* trigonal Nb2Mo2S3Se5 (space group P3m1), point defect As_Se (site 2 of 5), 1 in 15: r2SCAN+rVV10 ΔE_sub 1.52 eV
* hexagonal AuBi(10-10) slab (space group P63/mmc), 7.9 Å film: HSEsol work function 3.94 eV
* monoclinic Cs2PbGe2Te4 (space group C2/m): SevenNet-l3i5 (machine-learned potential) bulk modulus B 19 GPa
* Mg3PtGa3Ge2 (space group P-62m), (10-10) surface, 11.7 Å film: HSE06 (remark: doubtful: it includes the strain energy of another functional's geometry) specific surface energy 0.79 J/m2
* orthorhombic Mn4AlGe (space group Pmc21), neutral point defect Ge_Mn (next to 3 Al, 2 Ge and 7 Mn), 24-atom cell: LDA density of states within about 0.4 eV of the Fermi energy 0.961 states/eV per atom, spin polarization near the Fermi level -4.26 %, M_tot per cell 35.59 μB, largest atomic spin magnetic moment 2.784 μB
* hexagonal ZrCr6Ge6(10-11) slab (space group P6/mmm), 11.5 Å film: LDA work function 4.53 eV
* Ti4Fe3RuAl8 (space group P-43m): vdW-DF2 (remark: doubtful: the gap is so narrow that the bands may be inverted) conduction-band effective mass 3.70 m₀
* rhombohedral tantalum disulfide (TaS2) (space group R-3m), point defect Nb_Ta, 1 in 8: optB88-vdW density of states within about 0.4 eV of the Fermi energy 0.471 states/eV per atom